Simulation summary

| Formula | Space group | System | Functional | Remark | Result |
|---|---|---|---|---|---|
| H-capped 4H-SiC(0001) with 6.1 H per nm² swapped for Br (one H on every top Si before exchange) | - | reaction H(surface) + HBr(g) → Br(surface) + H2(g), cell area 0.98 nm² | rev-vdW-DF2//r2SCAN+rVV10 | r2SCAN+rVV10 missed its lab check on metals; on the hexagonally stacked one of this polytype's two terraces | average reaction energy from zero to this coverage -0.71 eV; avg. reaction energy, initial coverage 3.1 nm⁻², final coverage as stated -0.50 eV |
| Ti(CH3CH(CH3)O)4 adsorbed on Si/Ti-terminated C54-TiSi2(131) (axes a < b < c) | - | - | RPBE//rev-vdW-DF2 | the same calculation in rev-vdW-DF2 missed its lab check | ΔE_ads (negative for stable adsorption) -1.05 eV; ΔE_form (ref. Ti(s), CH4(g), H2O(g), H2(g)) 5.71 eV |
| reaction Hf(NH3)CpCl3* → Hf(NH2)CpCl3* + H* on Hf/N-terminated HfN(100) | - | - | rev-vdW-DF2 | this method missed its lab check; an adsorbate's ring lies on the surface, and has nearly left its metal; the barrier may be far too high, as the path may not begin at the reactant's lowest pose | reaction barrier measured from the adsorbed reactant 1.85 eV |
| the reaction MoCl4* → MoCl3* + Cl* on Mo(321) precovered with 12.6 NH per nm² | - | 1.11 nm² cell | harmonic transition-state theory on rev-vdW-DF2 | this method missed its lab check on clean surfaces' barriers; any barrier to entering the layer is left out; may be too fast, as any rise to the separated fragments isn't counted | log10 of the unblocked reaction probability per gas-surface encounter at 300 °C (no blocking by the layer) 0.0 |
| α-cristobalite SiO2(101) with 4.9 single silanols per nm² | - | band of the O-H stretch of weakly hydrogen-bonded OH bonded to Si (the higher in wavenumber of 2 such; one mode per cell) at the reacting site after the step O-SiMe3* + ZnEt2 → O-ZnEt* + SiMe3Et (earlier: SiMe3(NMe2) binds at O-H and loses NMe2 as HNMe2), 1.6 nm² cell | PBEsol | the product may have lower forms | average bond length for the stretching mode 0.980 angstrom |
| inverse spinel Zn2SnO4 | P4122, #91 | In dopant on a Sn site | r2SCAN | - | N_unpaired (q = +1) 0.0; N_unpaired (q = 0) 1; N_unpaired (q = -1) 0.0 |
| a-In-Zn-O (cation ratio In:Zn = 5:1) | - | O atom (neighbours In at 2.07 Å (which has 5 O), In at 2.07 Å (6 O), In at 2.26 Å (6 O), In at 2.48 Å (6 O); 2.74 Å from the defect) at an O vacancy (charge +2; the missing O was bonded to 1 In and 2 Zn; nearest metals In at 2.2 Å, Zn at 2.3 Å, Zn at 2.5 Å, In at 3.2 Å and In at 3.7 Å) | r2SCAN | such values missed their lab check; a learned potential made the glass | ¹⁷O quadrupole coupling C_Q (eQV_zz/h) 3.41 MHz; asymmetry η_Q of the quadrupole coupling tensor 0.61 |
| wurtzite GaN | P63mc | In on Ga's site next to a vacancy of Ga, net spin 1 μB at charge -2 and 0 μB at charge -3 | DD-r2SCAN | such values missed their lab check | lattice relaxation energy in charge state -2, starting from the relaxed structure of charge state -3 0.57 eV; Huang–Rhys S of the final charge state -2 after a vertical transition at the geometry of charge state -3 14; effective phonon energy ħΩ in charge state -2, along the -2/-3 configuration coordinate 35 meV; lattice relaxation energy in charge state -3, starting from the relaxed structure of charge state -2 0.64 eV; Huang–Rhys S of the final charge state -3 after a vertical transition at the geometry of charge state -2 15; effective phonon energy ħΩ in charge state -3, along the -2/-3 configuration coordinate 38 meV |
| Si(100)-(2×1), with one F on each dimer atom | - | Ta atom (bonded to 5 Cl, and to F of the surface) of intact adsorbed TaCl5, coverage 0.85 per nm² | r2SCAN ΔSCF on r2SCAN+rVV10 geometries | its lab check passed, but had no case like this; its calibration, in a metal, may not carry over; less sure, as electrons probably drifted into a level that the hole pulls down; less sure for a transition metal in a compound | Ta 4f7/2 binding energy (referenced to the vacuum level of the adsorbate-free surface, calibrated to one measured line) 32.71 eV |
| wurtzite ZnO | P63mc | Ir on Zn's site, charge 0, spin 3/2, about C3v symmetry, nucleus: Zn with 4 O at 1.97 Å, 3.31 Å from the atom with the most spin, mean of 3 alike | HSE06 | the isotropic part lacks core polarization | ⁶⁷Zn HFC tensor eigenvalue of least magnitude -0.32 MHz; ⁶⁷Zn HFC tensor eigenvalue of intermediate magnitude -0.50 MHz; principal component of A(⁶⁷Zn) with the largest absolute value -0.83 MHz |
| NH2NH* on Rh(211) at an acac precoverage of 1.7 nm⁻² | - | 1.78 nm² cell, acac: acetylacetonate | r2SCAN+rVV10//rev-vdW-DF2 | the same calculation in rev-vdW-DF2 missed its lab check on clean surfaces; the slab's lower magnetic state isn't used | formation energy referenced to gas-phase NH3 and H2 0.47 eV |
| transition state for diffusion of O into the Mo/Si-terminated tetragonal MoSi2(110) surface | - | θ_O = 1.9 atoms/nm², between the lowest energy minima in the depth ranges 0–2.15 Å and 2.15–4.3 Å | rev-vdW-DF2 | - | height of the oxygen atom over the uppermost atoms of the pristine surface -2.99 angstrom; shortest O–Si distance 1.86 angstrom; shortest O–Mo distance 2.02 angstrom; Bader net atomic charge Q(O) -1.65 e |
| gas-phase ligand exchange TaH3Cp2 + Al(CH3)3 → TaH2(CH3)Cp2 + AlH(CH3)2 | - | - | transition-state theory with Eckart tunneling on ωB97M-V//ωB97X-D3(BJ) | not checked against measurements | log10 of the reaction efficiency k/k_coll at 100 °C in the high-pressure limit -22.7; log10 of the reaction efficiency k/k_coll at 200 °C in the high-pressure limit -19.3; log10 of the reaction efficiency k/k_coll at 300 °C in the high-pressure limit -17.0; log10 of the reaction efficiency k/k_coll at 400 °C in the high-pressure limit -15.4 |
| a-Ga-Zn-O (cation ratio Ga:Zn = 5:1) | - | O atom (bonded to 3 Ga; 3.79 Å from the defect) at an O vacancy (charge +2; the missing O was bonded to 3 Ga; nearest metals Ga at 2.0 Å, Ga at 2.1 Å, Ga at 2.7 Å, Ga at 2.9 Å and Ga at 3.3 Å) | HSE06 on r2SCAN geometries | such values missed their lab check; a learned potential made the glass; includes a lasting rearrangement of the glass | ¹⁷O quadrupole coupling C_Q (eQV_zz/h) -4.87 MHz |
| fcc Cu Σ9 (114)[1-10] symmetrical tilt grain boundary with Ni impurity | - | replacing Cu at the most open boundary site, coverage of one solute atom per 1.08 nm² | r2SCAN | this method missed its lab check | segregation energy ΔE_seg from a bulk Cu substitutional site (negative if bound) 0.10 eV |
| CoSi2 | Fm-3m, #225 | cleavage fracture along a (111) sheet of H_i defects, C1 fluorite type, H density 2.05 nm⁻² (1/4 planar primitive cells), cell kept neutral, split between atomic planes 1.53 Å apart, Si as the outermost layer on each side | r2SCAN | the guest affects this cut only indirectly | cohesive stress at a rigid separation of 0.25 Å 27.1 GPa; cohesive stress at a rigid separation of 0.45 Å 30.5 GPa; cohesive stress at a rigid separation of 0.65 Å 27.7 GPa; cohesive stress at a rigid separation of 0.9 Å 21.8 GPa; cohesive stress at a rigid separation of 1.4 Å 8.72 GPa; cohesive stress at a rigid separation of 2.2 Å 1.96 GPa |